Simulation summary

TiNbSe2Te2 (Pm), P substituting for Se (next to 1 Nb and 2 Ti), 1 in 8 by PBE+D3(BJ) → density of states N(E) averaged over approximately E_F ± 0.4 eV 0.531 states/eV per atom
In₂PAs (Pmn2₁) by PET-OMAD-S (machine-learned potential) → mean atomic volume 26.8 Å^3/atom
Nb₂W₂S₆TeSe (Pm) by PBE+D3(BJ) → Te–neighbour distance averaged over the 3 closest atoms 2.735 Å, Se–neighbour distance averaged over the 3 closest atoms 2.554 Å
MnPdNiAl (P4mm), (110) face, 4.2 Å thin film by PBE → net magnetization 1.07 μ_B/atom
D023 hafnium trialuminide, Hf-site Sc, 1 in every 10 substituted by PBEsol (remark: doubtful: it includes the strain energy of another functional's geometry) → energy of substitution -0.18 eV
SnSi5C6 (P3m1), B substituting for C (site 1 of 6), 1 in 18 by PBE → unit cell dimension a 3.189 Å, length of lattice vector c 15.78 Å, average nearest-neighbor distance at the 4-coordinate dopant site 1.971 Å, volume change per atom 1.056 %
rhombohedral bismuth selenide (R3̄m), sheet, layer number N = 1 by HSE06@PBE → conduction band minimum below the vacuum level 4.80 eV
Sn₂Se₃S, Sn-site vanadium (next to 6 Se) in a sheet, 1 in every 12 substituted by PBE → energy of substitution -0.22 eV